Computed values

Q: What does rev-vdW-DF2 give for the reaction TiCpCl3* → TiCpCl2* + Cl* on Si-terminated C54-TiSi2(111) precovered with 17.6 Ti per nm² (1.36 nm² cell) (remark: this method missed its lab check on clean surfaces' barriers)?
A: The apparent activation energy relative to the gas-phase reactant is -4.48 eV.

Q: What does optB88-vdW//rev-vdW-DF2 give for H2O2* dissociation to 2 OH* on the Rh(111) surface covered with 3.0 CH2CHCH2 per nm² (1.01 nm² cell) (remark: the same calculation in rev-vdW-DF2 missed its lab check on clean surfaces' barriers; any barrier to entering the layer is left out)?
A: The apparent activation energy relative to the gas-phase reactant is -0.61 eV.

Q: What does RPBE//rev-vdW-DF2 give for the HCHO* → HCO* + H* step on iridium(111) carrying 2.5 preadsorbed N,N'-dimethylacetamidinate (Me-amd) ligands per nm² (1.61 nm² cell, Me-amd: N,N'-dimethylacetamidinate) (remark: any barrier to entering the layer is left out)?
A: The apparent activation energy relative to the gas-phase reactant is -0.16 eV.

Q: What does r²SCAN+rVV10//rev-vdW-DF2 give for the reaction chd* → cyclo[CH2CHCHCHCHCH]* + H* on Ru(0001) precovered with 1.3 cod per nm² (1.59 nm² cell, chd: 1,3-cyclohexadiene, cod: 1,5-cyclooctadiene) (remark: the same calculation in rev-vdW-DF2 missed its lab check on clean surfaces' barriers; any barrier to entering the layer is left out; the top lies below the separated reactants or products)?
A: The apparent activation energy relative to the gas-phase reactant is -2.41 eV.